Calculated properties

Within HSE06 hybrid DFT, a neutral Bi vacancy in BaCaBiBr (R-3m) (32-atom cell) is found to have a theoretical HOMO-LUMO energy gap ΔEHL of 0.000 eV, a net spin magnetisation per cell of 1 μ_B and a maximum atom-resolved spin moment of 0.046 μ_B.
Within HSE06 hybrid DFT, Sc substituting for Nb in Nb3Al2C (P4132) (1 in 12) is found to have a theoretical HOMO-LUMO energy gap ΔEHL of 0.000 eV.
Within DFT-LDA, a neutral Pt(Ta) center in TaPtAl (F-43m, no. 216) (24 atoms/cell) is found to have a theoretical HOMO-LUMO energy gap ΔEHL of 0.000 eV.
A neutral V(Sr) center in SrAg2SeTe (P3m1, no. 156) (30 atoms/cell) was studied in TPSSh, where its theoretical HOMO-LUMO energy gap ΔEHL equals 0.000 eV.
Within HSE06 hybrid DFT, a S(O) center (next to 2 Fe) in Ba3ZrFe2O9 (P-3m1, no. 164) (doped with 11.1% sulfur) (remark: doubtful: the moment doesn't fit the electron count, so bands are partly filled on this k-mesh) is found to have a theoretical HOMO-LUMO energy gap ΔEHL of 0.000 eV, a net spin magnetisation per cell of 8.5 μ_B and a maximum atom-resolved spin moment of 3.799 μ_B.
Within r2SCAN meta-GGA, a Cl(C) center in AgBC4N4 (P-43m, no. 215) (doped with 6.25% chlorine) is found to have a theoretical HOMO-LUMO energy gap ΔEHL of 1.104 eV.
Within vdW-DF3-opt2, a Ga(Hg) center (site 1 of 2) in Hg2Zn3Te5 (Cm, no. 8) (1 out of 6) is found to have a theoretical HOMO-LUMO energy gap ΔEHL of 0.000 eV.
Within r2SCAN+D3(BJ), Ir substituting for V in YVO4 (I41/amd) (16.7% Ir) is found to have a theoretical HOMO-LUMO energy gap ΔEHL of 0.827 eV.
A Si(S) center (site 2 of 2) in Sc2S3 (Fddd, no. 70) (1 out of 24) was studied in DFT (PBEsol), where its theoretical HOMO-LUMO energy gap ΔEHL equals 0.016 eV.
Sb substituting for Te (site 1 of 3) in Cd4Hg4S5Te3 (Pm) (1 in 6) was studied in HSE03, where its theoretical HOMO-LUMO energy gap ΔEHL equals 0.000 eV.
Within MS-PBEl, a neutral V(As) center (site 3 of 7) in InGa4Al2As7 (R3m, no. 160) (42 atoms/cell) (remark: doubtful: the moment doesn't fit the electron count, so bands are partly filled on this k-mesh) is found to have a theoretical HOMO-LUMO energy gap ΔEHL of 0.000 eV.
Within RS-DDH, a neutral V(Ga) center (site 2 of 2) in InGa4N5 (Imm2, no. 44) (30 atoms/cell) is found to have a theoretical HOMO-LUMO energy gap ΔEHL of 0.953 eV, a net spin magnetisation per cell of 3 μ_B and a maximum atom-resolved spin moment of 0.673 μ_B.
N substituting for P in In6PAs2Sb3 (P3m1) (1 in 4) was studied in r2SCAN meta-GGA, where its theoretical HOMO-LUMO energy gap ΔEHL equals 0.000 eV.
A P(Se) center (site 5 of 5) in Ga8Te3Se5 (P3m1, no. 156) (doped with 6.67% phosphorus) was studied in MS0 (remark: doubtful: the moment doesn't fit the electron count, so bands are partly filled on this k-mesh), where its theoretical HOMO-LUMO energy gap ΔEHL equals 0.000 eV.
Within HSE06 hybrid DFT, a neutral Ag(Sb) center in RbNaAgSb (P21/m, no. 11) (32 atoms/cell) is found to have a theoretical HOMO-LUMO energy gap ΔEHL of 0.000 eV.
Within HSE06+D3(BJ), Sb6S2Te7 (P-1, no. 2) is found to have a theoretical HOMO-LUMO energy gap ΔEHL of 0.129 eV.
Within DD-r2SCANH, a P(S) center (site 1 of 6) in HfZrTiS6 (P3m1, no. 156) (1 out of 24) is found to have a theoretical HOMO-LUMO energy gap ΔEHL of 0.000 eV.
Within HSE06 hybrid DFT, Mn substituting for Ge in orthorhombic MgGeN2 (Pna21) (1 in 8) is found to have a theoretical HOMO-LUMO energy gap ΔEHL of 1.857 eV, a net spin magnetisation per cell of 3 μ_B and a maximum atom-resolved spin moment of 2.936 μ_B.
A P(Si) center (site 6 of 6) in SnGe3Si6 (R3m, no. 160) (1 out of 42) was studied in optB86b-vdW, where its theoretical HOMO-LUMO energy gap ΔEHL equals 0.000 eV.
Within DD-r2SCANH, a Ni(Cu) center in YCu3Se3 (R-3, no. 148) (1 out of 12) is found to have a theoretical HOMO-LUMO energy gap ΔEHL of 1.614 eV, a net spin magnetisation per cell of 1 μ_B and a maximum atom-resolved spin moment of 0.943 μ_B.
Within DFT-LDA, a neutral Zn(Hg) center (site 2 of 3) in Hg3Zn3Se2Te4 (Pmm2, no. 25) (24 atoms/cell) is found to have a theoretical HOMO-LUMO energy gap ΔEHL of 0.046 eV.
A Bi(Sn) center (site 3 of 6) in SiSn (Pm, no. 6) (1 out of 12) was studied in r2SCAN meta-GGA, where its theoretical HOMO-LUMO energy gap ΔEHL equals 0.000 eV.
A Hf(In) center in wolframite-type InVO4 (P2/c, no. 13) (1 out of 4) was studied in HSE06 hybrid DFT, where its theoretical HOMO-LUMO energy gap ΔEHL equals 1.653 eV, its net spin magnetisation per cell equals 1 μ_B and its maximum atom-resolved spin moment equals 0.958 μ_B.
Within HSE06 hybrid DFT, a neutral C(i) center in Ta4NbV3C4 (P3m1, no. 156) (48 atoms/cell) is found to have a theoretical HOMO-LUMO energy gap ΔEHL of 0.000 eV.